- Al5Ni3PtCo (I4mm): MGGAC electronic DOS in a window of about ±0.4 eV centered on the Fermi energy 0.483 states/eV per atom
- Si4CSn2Ge (P1), Cm order with 33% unlike pairs: HSE06 hybrid DFT electronic DOS in a window of about ±0.4 eV centered on the Fermi energy 0.180 states/eV per atom
- VNbS2Se2 (P-3m1), spins alternating (0001) planes: rVV10+SOC electronic DOS in a window of about ±0.4 eV centered on the Fermi energy 0.625 states/eV per atom, maximum spin magnetic moment on a single atom 0.788 μ_B, maximum absolute site-resolved orbital moment m_orb 0.010 μ_B, relative energy vs. FM start -3.86 meV per V atom
- SnReTeS2Se (Cm), -3% biaxial strain in the (010) plane: r2SCAN meta-GGA electronic DOS in a window of about ±0.4 eV centered on the Fermi energy 0.378 states/eV per atom, energy relative to the unstrained structure 11.35 meV per atom, average of the two in-plane principal stresses (tension taken as positive) -2.580 GPa
- Ga2AuAgS8 (P-1): HSE06 hybrid DFT electronic DOS in a window of about ±0.4 eV centered on the Fermi energy 0.252 states/eV per atom
- B5AlSb3As3 (P3m1): DFT (PBEsol) electronic DOS in a window of about ±0.4 eV centered on the Fermi energy 0.207 states/eV per atom
- HfMo2Si3C6 (P3m1): OFR2 electronic DOS in a window of about ±0.4 eV centered on the Fermi energy 0.313 states/eV per atom
- Al6N3P2As (Pmm2), at 8 GPa: rMS-RPBEl electronic DOS in a window of about ±0.4 eV centered on the Fermi energy 0.109 states/eV per atom
- Ga2InTe4 (Pm): DFT-LDA electronic DOS in a window of about ±0.4 eV centered on the Fermi energy 0.201 states/eV per atom
- VS3 (P-1), +4.5% shear strain between [100] and [010]: optB88-vdW electronic DOS in a window of about ±0.4 eV centered on the Fermi energy 0.310 states/eV per atom, maximum spin magnetic moment on a single atom 1.041 μ_B
- URe2 (P63/mmc), +2% uniaxial strain along [0001]: r2SCAN meta-GGA electronic DOS in a window of about ±0.4 eV centered on the Fermi energy 1.642 states/eV per atom, uniaxial stress (tension positive) 3.358 GPa
- Os2PO5 (I41/amd), -3% uniaxial strain along [001]: optB88-vdW electronic DOS in a window of about ±0.4 eV centered on the Fermi energy 0.144 states/eV per atom
- Ni8Zr (I4/mmm), spins ferromagnetic: DFT (PBEsol) electronic DOS in a window of about ±0.4 eV centered on the Fermi energy 1.417 states/eV per atom, spin polarization near the Fermi level -25.84 %, maximum spin magnetic moment on a single atom 0.280 μ_B
- Ni9Co2Rh (P4/mmm): DFT (PBEsol) electronic DOS in a window of about ±0.4 eV centered on the Fermi energy 1.444 states/eV per atom, spin polarization near the Fermi level -60.53 %, maximum spin magnetic moment on a single atom 1.734 μ_B
- Ni2SnSeS2 (C2/m): vdW-DF2 electronic DOS in a window of about ±0.4 eV centered on the Fermi energy 0.524 states/eV per atom
- InZr6Hf (Cmmm), P4/mmm order: r2SCAN+SOC electronic DOS in a window of about ±0.4 eV centered on the Fermi energy 1.143 states/eV per atom
- AlCoIrMn (P42/mmc): r2SCAN meta-GGA electronic DOS in a window of about ±0.4 eV centered on the Fermi energy 0.468 states/eV per atom, spin polarization near the Fermi level 31.87 %, maximum spin magnetic moment on a single atom 3.227 μ_B, relative energy E_rel (reference: F-43m ordering) 5.436 meV per atom
- Al8Ga4PtPdY2 (I4/mmm): mBEEF electronic DOS in a window of about ±0.4 eV centered on the Fermi energy 0.223 states/eV per atom
- Ga4AgCuNi6 (I4/mmm): r2SCAN meta-GGA electronic DOS in a window of about ±0.4 eV centered on the Fermi energy 0.478 states/eV per atom, G_H 45.37 GPa, Young's modulus E in the Hill approximation 125.0 GPa, C11 267.9 GPa, C12 79.08 GPa, C13 164.0 GPa
- Cr3Ti2Sc (P4/mmm), +2.4% biaxial strain in the (001) plane: r2SCAN meta-GGA (remark: doubtful) electronic DOS in a window of about ±0.4 eV centered on the Fermi energy 0.755 states/eV per atom, spin polarization near the Fermi level -45.54 %, maximum spin magnetic moment on a single atom 3.486 μ_B
- Sn4Y6CdMg (P4/mmm): DFT (PBEsol) electronic DOS in a window of about ±0.4 eV centered on the Fermi energy 0.801 states/eV per atom
- Si7C6Ge (R3m), at 1 GPa: r2SCAN+rVV10 (remark: doubtful: the cell's symmetry or starting geometry may have kept it from a lower structure) electronic DOS in a window of about ±0.4 eV centered on the Fermi energy 0.111 states/eV per atom
- Co6Nb7 (R-3m): DFT-LDA electronic DOS in a window of about ±0.4 eV centered on the Fermi energy 1.101 states/eV per atom
- GaAuF5 (P4/n): HSE06+D3(BJ) (remark: doubtful: differences from other cells or methods may come from unequal k-meshes, smearings or other settings) electronic DOS in a window of about ±0.4 eV centered on the Fermi energy 0.087 states/eV per atom
- VWNb2Se8 (Cmmm): AM05 electronic DOS in a window of about ±0.4 eV centered on the Fermi energy 0.740 states/eV per atom, spin polarization near the Fermi level 13.66 %, maximum spin magnetic moment on a single atom 1.405 μ_B
- Ba3ScMn2O9 (P-3m1): r2SCAN meta-GGA (remark: not the ground state) electronic DOS in a window of about ±0.4 eV centered on the Fermi energy 0.529 states/eV per atom, spin polarization near the Fermi level -3.95 %, maximum spin magnetic moment on a single atom 2.719 μ_B
- Fe3Ta2Zr (P4/mmm), spins ferromagnetic: DFT-LDA electronic DOS in a window of about ±0.4 eV centered on the Fermi energy 0.956 states/eV per atom, spin polarization near the Fermi level 31.63 %, maximum spin magnetic moment on a single atom 0.735 μ_B
- Cr2VTi3N2 (P-3m1): DFT (PBEsol) electronic DOS in a window of about ±0.4 eV centered on the Fermi energy 0.897 states/eV per atom, spin polarization near the Fermi level 0.56 %, maximum spin magnetic moment on a single atom 1.549 μ_B
- AuPdV2S4 (P-31m): r2SCAN meta-GGA electronic DOS in a window of about ±0.4 eV centered on the Fermi energy 0.465 states/eV per atom, relative energy E_rel (reference: P-3m1 ordering) 4.982 meV per atom
- FePdSrAs2 (F222), +2.4% uniaxial strain along [001]: WC electronic DOS in a window of about ±0.4 eV centered on the Fermi energy 0.556 states/eV per atom, maximum spin magnetic moment on a single atom 2.505 μ_B
- AuCu5Co4Hf6 (Amm2), -0.8% uniaxial strain along [001]: r2SCAN meta-GGA electronic DOS in a window of about ±0.4 eV centered on the Fermi energy 0.686 states/eV per atom, energy relative to the unstrained structure 0.524 meV per atom, uniaxial stress (tension positive) -1.143 GPa
- GaPbPt4Y2 (P312): r2SCAN meta-GGA electronic DOS in a window of about ±0.4 eV centered on the Fermi energy 0.462 states/eV per atom, relative energy E_rel (reference: P-3m1 ordering) -18.05 meV per atom